DFT results

When a Ga atom (bonded to 4 O at 1.85 to 1.91 Å) in a-InGaO (In:Ga = 1:2) (no defects, quench #1) is calculated with DFT (r2SCAN) (remark: such values missed their lab check; a learned potential made the glass), the ⁷¹Ga NMR quadrupolar coupling parameter C_Q is 14.6 MHz and the electric field gradient asymmetry parameter is 0.61. We ran r2SCAN + Boltzmann transport with a constant mean free path on monoclinic Nb2Te3 [C2/m] (r2SCAN-optimized geometry with lattice parameters b < c < a) (remark: this method missed its lab check; without dispersion, so weakly bound layers or chains may lie too far apart; the mean Hall coefficient's sign depends on the scattering that is assumed; the bands' parts of the mean Hall coefficient nearly cancel, so unequal scattering could change even its sign; so anisotropic that a polycrystal's value can lie far from the mean) and found that its ordinary RH at 295 K (low-field limit, directional average, negative if electron-like) is 4.71 ×10⁻¹⁰ m³/C. We ran DFT (r2SCAN) on a Zn atom (bonded to 4 O; 3.98 Å from the defect) at interstitial H (charge -1; as H on metal; nearest metals Ga at 1.6 Å, Zn at 1.9 Å, Ga at 2.5 Å, Zn at 3.2 Å and Zn at 3.5 Å) in amorphous 1:3:6 indium-gallium-zinc oxide (remark: not checked against measurements; a learned potential made the glass; usually not the lowest form at this charge; without the cell's charged background, about 0.2 eV higher per unit of positive charge; with the core hole its sign may differ) and found that its Zn 1s binding energy shift in the initial-state approximation, relative to the Zn mean in the pristine film is -0.10 eV and its ΔEB(Zn 1s, initial state) with respect to the same site in the defect-free cell is -0.01 eV. When BiH(g) + e⁻ → Bi⁻(g) + H(g) is calculated with B2GP-PLYP-D3(BJ)//ωB97X-D3(BJ) (remark: not checked against measurements), the thermodynamic energy threshold E_thr at 0 K is 1.08 eV. We ran r2SCAN+rVV10 on the band of the antisymmetric C-H stretch of CH3 bonded to Si (2 modes per cell) at the reacting site after the step SiH3CH3(g) → SiH2CH3* + H* (at the two atoms of one dimer (bare Ge and bare Ge)) on Si(001)-2×1 with all other surface sites capped by H (lateral cell size 2.4 nm²) (remark: the product may have lower forms) and found that its intensity-weighted mean harmonic frequency is 3108 1/cm, its ν_anh (Morse estimate) is 2981 1/cm and its harmonic frequency with H replaced by D is 2300 1/cm. We ran DFT-PBEsol on Au [Fm-3m] (in tension along [100], other stresses relaxed) (remark: the same calculation in r2SCAN missed its lab check; in r2SCAN an instability sets in before the peak) and found that its theoretical tensile strength, taken at the first true-stress peak is 16.7 GPa. When the reaction HCl(g) → HCl(surface, split or whole) on AlN(10-10), with one OH on each top Al and one H on each top N, after adsorbing 6.5 HCl per nm² (lateral cell area of 0.93 nm²) is calculated with RPBE//r2SCAN+rVV10 (remark: not checked against measurements; a rebuilt layer, which a real surface needn't reach; the starting surface has a lower form), the mean ΔE_rxn from zero up to this coverage is -0.85 eV and the mean reaction energy between 4.3 nm⁻² and this coverage is -1.22 eV. We ran PBEsol (partly with r2SCAN force constants) + T-matrix and Boltzmann transport on Ba on the Si site (BaSi) in 4H-silicon carbide (4H, Si(k) site, q = -2, defect concentration 1×10²⁰ cm⁻³, T = 300 K, RTA, free-carrier scattering neglected) (remark: the same calculation in r2SCAN missed its lab check on dopants that give free carriers; the defect's scattering is probably a little low; from a small supercell, whose images affect the defect strongly) and found that its vibrational frequency below which modes carry 50% of the phonon heat flux is 5.0 THz and its phonon mean free path at 50% cumulative thermal conductivity is 100 nm. When the reaction H(surface) + HF(g) → F(surface) + H2(g) on Si0.5Ge0.5(100)-(2×1), initially with one H on each dimer atom, in which 4.9 H per nm² have been swapped for F (lateral cell area of 1.23 nm²) is calculated with RPBE//r2SCAN+rVV10 (remark: r2SCAN+rVV10 missed its lab check on metals; a rebuilt layer, which a real surface needn't reach; one random arrangement of the alloy), the mean ΔE_rxn from zero up to this coverage is -0.77 eV and the mean reaction energy between 3.3 nm⁻² and this coverage is -0.60 eV. When the gas-phase DEA reaction e⁻ + YH → Y + H⁻ is calculated with CCSD(T)//ωB97X-D3(BJ) (remark: not checked against measurements; an atom's spin-orbit lowering may be too small), the thermodynamic energy threshold E_thr at 0 K is 2.13 eV. We ran ωB97M-V//r2SCAN+rVV10 on the reaction O-H* + HfCl4 → O-HfCl3* + HCl at a full inhibitor layer of hexanethiol (bound by HexSH + OH* → C6H13S* + H2O; 4.2 per nm²) on amorphous HfO2 with 6.7 OH per nm² (1.19 nm² cell) (remark: not checked against measurements; from a constrained structure, not a true saddle; one patch of a glass that a learned potential made; the true top may be higher) and found that its saddle-point energy relative to the isolated reactants is 0.31 eV, its ΔE‡ (from the adsorbed state) is 1.31 eV and its ΔETS = ETS(with inhibitor) − ETS(without inhibitor), best site on each surface is 1.91 eV. We ran r2SCAN + Boltzmann transport on Ni-terminated δ-Ni2Si(100) with a flat, clean surface (cut with its top layer 0.63 Å above the next (Ni) layer, termination variant 1, primitive surface cell) (remark: this method missed its lab check on pure metals) and found that its 1 − p, with p the Fuchs specularity parameter (0 for specular reflection) is 0.565, its current-direction-averaged slope of film resistivity versus inverse thickness per surface, thick-film limit is 12.41 μΩ cm nm, its surface-scattering contribution to the resistivity–thickness product per surface, thick-film limit, current along [010] is 11.30 μΩ cm nm, its surface-scattering contribution to the resistivity–thickness product per surface, thick-film limit, current along [001] is 13.56 μΩ cm nm, its diffuse scattering fraction 1 - p before relaxation (0 for specular scattering) is 0.541 and its resistivity increase due to surface scattering times film thickness, per surface, for thick films with specularity set to zero is 21.97 μΩ cm nm. We ran DFT (r2SCAN) on Pca2₁ ZrO2 with 6.25% La on cation sites, compensated by vacancies on 1.56% of O sites (ε_biax = -3%, (001) film, one Zr30La2O63 SQS, monodomain, axes: 1 long, 3 along P (P = 0 in fluorite)) (remark: not checked against measurements; functionals disagree widely) and found that its e33 is -0.23 C/m2. We ran rev-vdW-DF2 on C2(ads) → 2 C(ads) on Al3Ti(110) (Al termination) (remark: not checked against measurements) and found that its reaction energy with each species adsorbed separately is 0.69 eV. When a Si dangling bond (backed by three Si) near the interface of SiO2 on Si(001) under 1.5% biaxial tension (Si side of interface 2, d = 0.9 Å) is calculated with hybrid DFT (HSE06) (remark: one site in one model), the total spin moment in charge state -1 is 0.00 μ_B, the shortest bond length of the Si atom, to Si, charge state -1 is 2.399 Å and the IAO partial charge on Si (charge state -1) is -0.29 e. When breakdown of CHC(O)CHC already adsorbed on molybdenum (110) into CCHCO* and CH* is calculated with RPBE//rev-vdW-DF2, the energy barrier for the surface reaction from the adsorbed initial state is 0.55 eV. We ran transition-state theory on optB88-vdW//r2SCAN+rVV10 on the reaction O-H* + Hf(NO3)4 → O-Hf(NO3)3* + HNO3 at a full inhibitor layer of acetic acid (bound by AcOH + OH* → C2H3O2* + H2O; 3.4 per nm²), less one molecule per cell, on a-SiO2 (4.1 OH/nm²) (at a gas pressure of 10 Pa, in a 1.45 nm² simulation cell) (remark: not checked against measurements; one patch of a glass that a learned potential made; the slab has a lower form; with estimated vibrations) and found that its log10 of the net rate per site in s⁻¹ at 150 °C, ignoring competing reactions is 3.8, its log10 of the net rate per site in s⁻¹ at 250 °C, ignoring competing reactions is 3.9 and its log10 of the net rate per site in s⁻¹ at 350 °C, ignoring competing reactions is 3.4. When gaseous HfCl4(OMe2)⁻ (doublet, anion of: tetrachloro(dimethyl ether)hafnium) is calculated with ωB97X-D3(BJ), the θ_max(Cl–Hf–O) is 158 °. When tetragonal Sn3NiSr [I4mm] (geometry optimized at the r²SCAN level) is calculated with PBEsol + Boltzmann transport with a constant mean free path (remark: not checked against measurements), the three-axis average of the transverse orbital MR at a field-mean free path product of 100 T nm is 2.6 %, the three-axis average of the transverse orbital MR at a field-mean free path product of 1000 T nm is 57 %, the longitudinal Lorentz-force magnetoresistance Δρ/ρ0 (three-axis mean, B × mean free path = 100 T nm) is 1.6 % and the longitudinal Lorentz-force magnetoresistance Δρ/ρ0 (three-axis mean, B × mean free path = 1000 T nm) is 26 %. When a C atom (in CH3; bonded to 3 H, and to Si of the surface; one of 3 alike) of reacted InMe3 (split into In (on N) and 3 × CH3 (on Si)) on clean β-Si3N4(0001) surface (areal coverage of 0.67 per square nanometer) is calculated with PBEsol ΔSCF on r2SCAN+rVV10 geometries (remark: not checked against measurements; the surface is metastable, as it has a lower form; other products may be lower), the C 1s core-level shift relative to C bonded to 3 H and In in gas-phase InMe3 is 0.08 eV. When an O vacancy with 2 La in place of 2 Hf beside it near the interface of monoclinic HfO2(001) on amorphous SiO2 (located in the monoclinic-phase HfO2, 0.7 Å off interface #1) is calculated with hybrid DFT (HSE06) (remark: one site in one model), the total spin moment in charge state 0 is 0.00 μ_B. We ran r2SCAN with semicore states on an O atom (bonded to 2 In and 1 Ga at 1.90 to 2.06 Å) in amorphous In-Ga oxide (In:Ga = 1:1) (defect-free, quenched sample 2) (remark: such values missed their lab check; a learned potential made the glass) and found that its C_Q(¹⁷O) is 5.77 MHz. We ran B2GP-PLYP-D3(BJ)//ωB97X-D3(BJ) on gaseous SiHEt (name: ethylhydridosilicon) (remark: not checked against measurements) and found that its IP_vert is 8.39 eV, its adiabatic ionisation energy is 7.94 eV and its vertical detachment energy of the anion is 0.79 eV. We ran RPBE//r2SCAN+rVV10 on the ligand transfer F* + SiCl4 → Cl* + SiFCl3, which hands Cl to a top Al atom (originally bonded to 2 O and 2 F) on amorphous Al2O3 with 7.2 F/nm² (lateral cell area of 1.11 nm²) (remark: not checked against measurements; one patch of a glass that a learned potential made; the surface is metastable, as it has a lower form) and found that its E_ads before reaction (negative = bound) is 0.21 eV, its reaction energy from the separated reactants to the separated products is -0.17 eV, its ΔE from separated reactants to adsorbed products, prior to desorption is 0.14 eV and its product desorption energy is -0.32 eV. We ran r2SCAN-D4//ωB97X-D3(BJ) on the gas-phase dissociative ionization e⁻ + Si(vinyl)Cl2 → Si(vinyl)Cl + Cl⁺ + 2 e⁻ (remark: not checked against measurements) and found that its thermodynamic energy threshold E_thr at 0 K is 16.58 eV. We ran PBEsol on r2SCAN+rVV10 geometries on a Ruddlesden-Popper Sr4Ti3O10 supercell (2 f.u.) containing 1 La on the Sr sublattice and 1 Al on the Ti sublattice (lowest arrangement found, stress-free, space group C2, the ideal Ruddlesden-Popper cell's axes a ≤ b) (remark: not checked against measurements) and found that its mean Sr Born charge Z* parallel to a is 2.44 e, its mean Born effective charge Z*bb of Sr is 2.48 e, its average dynamical effective charge of strontium in the c direction is 2.74 e, its mean La Born charge Z* parallel to a is 4.43 e, its mean Born effective charge Z*bb of La is 4.11 e and its average dynamical effective charge of lanthanum in the c direction is 3.98 e. When (CH3)3CNH2 on Al-terminated Al3Ta(110) is calculated with r2SCAN+rVV10//rev-vdW-DF2 (remark: the same calculation in rev-vdW-DF2 missed its lab check), the energy of adsorption (negative = exothermic) is -1.26 eV and the E_form (ref. CH4(g), NH3(g), H2(g)) is 1.67 eV. When an excess nitrogen atom in a-TiSi (in one cell, at the most stable site, with nearby atoms Si 1.85, Ti 2.08, Ti 2.09, Ti 2.10, Ti 2.14, Ti 2.16 Å away) is calculated with DFT (r2SCAN) (remark: a learned potential made the glass), the nitrogen vibrational wavenumber in the fixed host (lowest of three modes) is 489 1/cm, the N local vibrational mode (LVM) frequency (middle of three, fixed host) is 509 1/cm and the N vibrational frequency (frozen host, highest of three modes) is 557 1/cm. When interstitial Ru (Ru_i) in wurtzite beryllium oxide is calculated with DD-RSH-CAM (remark: a lower state may be missing; a further charge may be stable; this method missed its lab check), the lowest thermodynamically stable charge state is -4 e. When [Sn(OH)6]²⁻(aq) + C3H4O4(aq) ⇌ [Sn(C3H2O4)(OH)4]²⁻(aq) + 2 H2O (ligand, in any protonation state: malonate) is calculated with ωB97M-V/C-PCM//B3LYP-D4 with no outer waters (remark: not checked against measurements, and ωB97M-V/SMD's mean absolute error on binding constants is 8.1 log units), the log K at 25 °C is 20.0. We ran PBE0-D3(BJ)//ωB97X-D3(BJ) on the gas-phase dissociative ionization e⁻ + Mo(CO)5(PMe3) → Mo(CO)4(PMe3) + CO⁺ + 2 e⁻ (remark: not checked against measurements) and found that its thermodynamic energy threshold E_thr at 0 K is 15.79 eV. When the reaction HfCp(NMe2)3 → Hf(C5H5)(NMe2)2* + NMe2* (HfCp(NMe2)3 = (cyclopentadienyl)tris(dimethylamido)hafnium) at a full inhibitor layer of CF3COOH (bound by CF3COOH → C2O2F3* + ½ H2; 6.1 per nm²) on clean copper (111) surface (at a gas pressure of 10 Pa, in a 1.48 nm² simulation cell) is calculated with transition-state theory on r2SCAN+rVV10 (remark: not checked against measurements; a lower path may exist; from a constrained structure, not a true saddle; the adsorbed precursor is ionized, so this holds only at about one per cell; the inhibitors move aside, over an unknown barrier; with estimated vibrations), the log10(ν / s⁻¹) of the reaction out of the adsorbed state at 250 °C is 9.8 and the log10 k_fwd (k_fwd in s⁻¹, adsorbed reactant) at 250 °C is -45.2.